Calculated properties

When a Mo_Ir⁰ center in IrMoSi in #62 (24-atom supercell, referenced to the pure elements) is calculated with HSE06 (remark: doubtful: it includes the strain energy of another functional's geometry), the formation energy is 1.51 eV.

We ran r2SCAN on a Hf_Ir⁰ center (11-fold site) in HfIr6Si4 in #187 (33-atom supercell, referenced to the pure elements) and found that its formation energy is 0.16 eV.

When a C_i⁰ center in MgS8Sr3Y3 in #166 (30-atom supercell, referenced to the pure elements) is calculated with HSE06 (remark: doubtful: it includes the strain energy of another functional's geometry), the formation energy is 3.44 eV.

When a neutral Bi vacancy in Ba2BiTaO6 in R-3 (40-atom cell, from the pure elements) is calculated with WC (remark: doubtful: it includes the strain energy of another functional's geometry), the formation energy is 4.75 eV.

We ran vdW-DF2 on a V_La⁰ center (site 2 of 3) in As4BiLa5 in #166 (40-atom supercell, referenced to the pure elements) (remark: doubtful: it includes the strain energy of another functional's geometry) and found that its formation energy is 4.56 eV.

When a V_Cu⁰ center in CuS4TiZr in #74 (28-atom supercell, referenced to the pure elements) is calculated with MACE-MPA-0 (machine-learned potential), the formation energy is 0.13 eV.

When a H_i⁰ center in PdPt2Ti2 in #127 (30-atom supercell, referenced to the pure elements) is calculated with rMS-RPBEl (remark: doubtful: it includes the strain energy of another functional's geometry), the formation energy is 0.26 eV.

When a neutral As interstitial in InGaAsSb in Pmm2 (24-atom cell, from the pure elements) is calculated with HSE06 (remark: doubtful: it includes the strain energy of another functional's geometry), the formation energy is 2.74 eV.

When a neutral Sc-on-Pt antisite (11-fold site) in ScPt5P in P4/mmm (28-atom cell, from the pure elements) is calculated with r2SCAN+SOC (remark: doubtful: it includes the strain energy of another functional's geometry), the formation energy is -0.59 eV.

We ran r2SCAN on a V_Sr⁰ center in Ba6PdSr2 in #225 (36-atom supercell, referenced to the pure elements) (remark: doubtful: the cells may be in different spin or electronic states, so their differences needn't come from the stated change) and found that its formation energy is 0.22 eV.

When a Cs_i⁰ center in Br6CdCsY in #149 (27-atom supercell, referenced to the pure elements) is calculated with PBEsol, the formation energy is -0.90 eV.

When a La_Al⁰ center (site 2 of 5) in AgAl7La2 in #115 (40-atom supercell, referenced to the pure elements) is calculated with AM05 (remark: doubtful: it includes the strain energy of another functional's geometry), the formation energy is 1.96 eV.